Zr2Pd3 in Cmcm / r²SCAN / Zr 4d orbital occupancy per atom 2.9 / band center ε_4d − E$_F$ of occupied Zr states -2.62 eV / Pd 4d orbital occupancy per atom 9.2 / band center ε_4d − E$_F$ of occupied Pd states -3.61 eV
Ce$_3$N$_8$NpSr$_3$ in R-3m, rhombohedral / r²SCAN / Np 5f orbital occupancy per atom 3.8 / VBM-referenced center of mass of the occupied Np 5f partial DOS -1.09 eV / N 2p orbital occupancy per atom 4.0 / VBM-referenced center of mass of the occupied N 2p partial DOS -1.84 eV
K2CeTe3O12 in R-3m / r²SCAN / K 3p orbital occupancy per atom 6.0 / VBM-referenced center of mass of the occupied K 3p partial DOS -12.02 eV / Ce 5d orbital occupancy per atom 1.4 / VBM-referenced center of mass of the occupied Ce 5d partial DOS -2.80 eV / Ce 4f orbital occupancy per atom 0.9 / VBM-referenced center of mass of the occupied Ce 4f partial DOS -1.18 eV
Cu$_4$Pt$_3$Ti$_4$ in Immm, orthorhombic / r²SCAN / Ti 3d orbital occupancy per atom 2.9 / band center ε_3d − E$_F$ of occupied Ti states -2.21 eV / Pt 5d orbital occupancy per atom 8.9 / band center ε_5d − E$_F$ of occupied Pt states -4.22 eV / Cu 3d orbital occupancy per atom 9.7 / band center ε_3d − E$_F$ of occupied Cu states -3.32 eV
Pa$_3$Rb$_4$S$_{12}$U in Im-3m, cubic / r2SCAN+rVV10 / U 5f orbital occupancy per atom 2.9 / VBM-referenced center of mass of the occupied U 5f partial DOS -1.04 eV / S 3p orbital occupancy per atom 4.5 / VBM-referenced center of mass of the occupied S 3p partial DOS -1.99 eV
Ba5In2As6 in Pbam / r2SCAN+rVV10 / Ba 5p orbital occupancy per atom 6.0 / VBM-referenced center of mass of the occupied Ba 5p partial DOS -13.38 eV / In 5s orbital occupancy per atom 1.1 / VBM-referenced center of mass of the occupied In 5s partial DOS -5.94 eV / In 5p orbital occupancy per atom 1.9 / As 4s orbital occupancy per atom 1.7
BaScGe in P4/nmm / r²SCAN / Ge 4p orbital occupancy per atom 3.9 / band center ε_4p − E$_F$ of occupied Ge states -2.15 eV
AlCu$_5$Y$_6$ in Cmmm, orthorhombic / r²SCAN / Y 4d orbital occupancy per atom 2.2 / band center ε_4d − E$_F$ of occupied Y states -2.02 eV / Cu 3d orbital occupancy per atom 9.7 / band center ε_3d − E$_F$ of occupied Cu states -3.16 eV / Al 3p orbital occupancy per atom 2.5 / band center ε_3p − E$_F$ of occupied Al states -1.98 eV